Computed values

According to r²SCAN with HSE06 band edges, P on Si's site in Zn2SiO4-III [Pnma] (in the growth that favours it most) has a ΔE_f(q = +1) with the Fermi energy at the VBM of -3.37 eV and a ΔE_f(q = 0) with the Fermi energy at the VBM of 1.21 eV.